DFT results

1. bare wurtzite ZnO(10-10), ordered monolayer of the amine C6H7N (R-NH2 → RNH2*, R = phenyl), 2.39 molecules per nm², 2 per cell: r2SCAN+rVV10 on rev-vdW-DF2 geometries (remark: not checked against measurements) reaction energy per molecule relative to the uncoated surface and gas-phase molecules (negative = favorable) -1.83 eV
2. unfunctionalized GaN(10-10), ordered monolayer of the phosphonic acid C11H26NO3P (R-PO(OH)2 → RPO3H* + H*, R = 11-aminoundecyl, H* on a surface anion), molecular coverage 4.06 nm⁻², 2 per periodic cell: rev-vdW-DF2 (remark: not checked against measurements; protons moved, so the layer isn't quite the equation's product) reaction energy per molecule relative to the uncoated surface and gas-phase molecules (negative = favorable) -5.22 eV, ΔE_rxn per unit area (vs uncoated surface + gas, negative if exothermic) -21.2 eV/nm²
3. bare W(110) substrate, ordered monolayer of the carboxylic acid C9H18O2 (R-COOH → RCOO* + ½ H2, R = octyl), molecular coverage 4.72 nm⁻², 1 per periodic cell: r2SCAN+rVV10 on rev-vdW-DF2 geometries (remark: not checked against measurements; a carboxylate has bent over, and binds through its carbon too) reaction energy per molecule relative to the uncoated surface and gas-phase molecules (negative = favorable) -2.96 eV
4. bare RuO2(110), ordered monolayer of the carboxylic acid C13H26O2 (R-COOH → RCOO* + H*, R = dodecyl, H* on a surface anion), 3.4 molecules per nm², 2 per cell: rev-vdW-DF2 (remark: not checked against measurements; r2SCAN+rVV10's magnetism here may be an artefact; without spin, though the layer may be magnetic) reaction energy per molecule relative to the uncoated surface and gas-phase molecules (negative = favorable) -3.27 eV, ΔE_rxn per unit area (vs uncoated surface + gas, negative if exothermic) -11.1 eV/nm²
5. pristine m-ZrO2(001), ordered monolayer of the thiol C8H18S (R-SH → RS* + H*, R = octyl, H* on a surface anion), molecular coverage 2.48 nm⁻², 2 per periodic cell: rev-vdW-DF2 (remark: not checked against measurements; the surface may rebuild to a lower form; includes a rearrangement of the surface) reaction energy per molecule relative to the uncoated surface and gas-phase molecules (negative = favorable) -1.99 eV, ΔE_rxn per unit area (vs uncoated surface + gas, negative if exothermic) -4.9 eV/nm²
6. bare Ir(111) substrate, ordered monolayer of the phosphonic acid C11H25O3P (R-PO(OH)2 → RPO3H* + ½ H2, R = undecyl), molecular coverage 5.24 nm⁻², 1 per periodic cell: rev-vdW-DF2 (remark: not checked against measurements; a thicker slab probably binds a little more strongly) reaction energy per molecule relative to the uncoated surface and gas-phase molecules (negative = favorable) -2.02 eV, ΔE_rxn per unit area (vs uncoated surface + gas, negative if exothermic) -10.6 eV/nm²
7. Si(111), with one OH on each top Si atom, ordered monolayer of the silanetriol C8H20O3Si (O-H* + R-Si(OH)3 → O-Si(OH)2R* + H2O, R = octyl), molecular coverage 3.91 nm⁻², 2 per periodic cell: rev-vdW-DF2 (remark: not checked against measurements; the silanes aren't cross-linked) reaction energy per molecule relative to the uncoated surface and gas-phase molecules (negative = favorable) -1.45 eV, ΔE_rxn per unit area (vs uncoated surface + gas, negative if exothermic) -5.7 eV/nm²
8. bare Ni(111), ordered monolayer of the sulfonic acid C12H26O3S (R-SO3H → RSO3* + ½ H2, R = dodecyl), 3.85 molecules per nm², 1 per cell: optB88-vdW on rev-vdW-DF2 geometries (remark: not checked against measurements) reaction energy per molecule relative to the uncoated surface and gas-phase molecules (negative = favorable) -2.47 eV
9. uncoated rutile-phase TiO2(110), ordered monolayer of the carboxylic acid C19H38O2 (R-COOH → RCOO* + H*, R = octadecyl, H* on a surface anion), molecular coverage 5.23 nm⁻², 2 per periodic cell: BEEF-vdW on rev-vdW-DF2 geometries (remark: not checked against measurements; sensitive to the slab's thickness; not every molecule is bonded to the surface; protons moved, so the layer isn't quite the equation's product) reaction energy per molecule relative to the uncoated surface and gas-phase molecules (negative = favorable) -2.10 eV
10. bare Cu(100), ordered monolayer of the alcohol C10H5F17O (R-OH → RO* + ½ H2, R = 1H,1H,2H,2H-perfluorodecyl), 3.16 molecules per nm², 1 per cell: rev-vdW-DF2 (remark: not checked against measurements) reaction energy per molecule relative to the uncoated surface and gas-phase molecules (negative = favorable) -1.02 eV, ΔE_rxn per unit area (vs uncoated surface + gas, negative if exothermic) -3.2 eV/nm², bare-surface work function Φ_0 4.81 eV
11. bare Pt(111), ordered monolayer of the amine C12H27N (R-NH2 → RNH2*, R = dodecyl), 4.28 molecules per nm², 2 per cell: optB88-vdW on rev-vdW-DF2 geometries (remark: not checked against measurements) reaction energy per molecule relative to the uncoated surface and gas-phase molecules (negative = favorable) -2.30 eV
12. bare Ta(110), ordered monolayer of the phosphonic acid C10H6F17O3P (R-PO(OH)2 → RPO3* + H2, R = 1H,1H,2H,2H-perfluorodecyl), 3.26 molecules per nm², 1 per cell: BEEF-vdW on rev-vdW-DF2 geometries (remark: not checked against measurements) reaction energy per molecule relative to the uncoated surface and gas-phase molecules (negative = favorable) -4.64 eV, bare-surface work function Φ_0 4.99 eV